Computed values

β-diniobium carbide, point defect As_{Nb}, 1 in every 18 substituted by PBEsol -> ΔE_sub 3.32 eV
PtAu in P6₃/mmc, #194, point defect V_{Pt}×, cell size N_atoms = 48 by PBEsol -> density of electronic states g(E) within roughly 0.4 eV on either side of the Fermi level 0.742 states/eV per atom
K2RuBr6 in C2/m, (001) surface, 11.8 Å film by HSE06 -> maximum local spin moment 1.597 Bohr magnetons
Sc₂PdCu in Fm3̄m, #225, point defect Oᵢ×, 32-atom cell, chemical potentials of the pure elements by PBEsol -> energy of formation -3.95 eV